(100) silicon with a 2×1 dimer reconstruction and every dimer atom singly F-terminated, etch step F2(g) → F (on a further Si and a further Si) + F (on the site's neighbour Si), with the surface's Si-Si parted (the first reaction of F2 near the Si-Si dimer bond of (*O)2(*SiF)SiF; O inserted in two of its back bonds), periodic slab with a lateral area of 1.18 nm² | r²SCAN+rVV10 | zero-point energy correction to the barrier relative to the adsorbed reactant: -0.02 eV | zero-point correction to the barrier measured from the separated reactants: 0.00 eV | change in zero-point energy upon adsorption, before reaction: 0.02 eV | zero-point vibrational energy (ZPVE) contribution to the reaction energy from isolated reactants to product: 0.04 eV
amorphous SiO₂ surface with a coverage of 4.1 OH/nm², etch step (*O)3SiF + SF4(g) → (*O)2SiF2 + *OSF3 (SF4 breaking the Si-O back bond), 1.45 nm² slab cell, reaction at the Si with starting bonds of 1.58 Å to F and 1.60, 1.61 and 1.63 Å to O, of which the 1.60 Å one is cleaved | r²SCAN+rVV10 (remark: one patch of a glass that a learned potential made; one site of one small amorphous model; the reference surface relaxed to a lower form; the surface is metastable, as it has a lower form) | zero-point energy correction to the barrier relative to the adsorbed reactant: 0.00 eV | zero-point correction to the barrier measured from the separated reactants: 0.02 eV | change in zero-point energy upon adsorption, before reaction: 0.02 eV | zero-point vibrational energy (ZPVE) contribution to the reaction energy from isolated reactants to product: 0.02 eV
Si0.5Ge0.5(100)-(2×1), with one Cl on each dimer atom, etch step (*Ge)(*GeCl)(*Si)SiCl + Cl2(g) → (*Ge)(*Si)SiCl2 + *GeCl2 (Cl2 breaking the Si-Ge dimer bond), 1.22 nm² cell | r²SCAN+rVV10 (remark: one random arrangement of the alloy) | ZPE correction to the activation energy from the adsorbed state: -0.01 eV | ΔZPE‡ (separated reactants → TS): 0.00 eV | ZPVE correction to the adsorption energy before reaction: 0.01 eV | change in zero-point energy from the separated reactants to the product: 0.04 eV
otherwise Cl-covered Ge(001) with a (2×1) reconstruction, reaction SiH2Cl2(g) → SiHCl2* + H* (dissociative adsorption) at the two atoms of one dimer (bare Ge and bare Ge), 2.56 nm² slab cell | r²SCAN+rVV10 | ZPE correction to the activation barrier, relative to the adsorbed state: -0.06 eV | difference in zero-point energy between the transition state and the separated reactants: -0.04 eV | change in zero-point energy on adsorption, before reaction: 0.02 eV | zero-point correction to ΔE_rxn, from the separated reactants to the product: 0.02 eV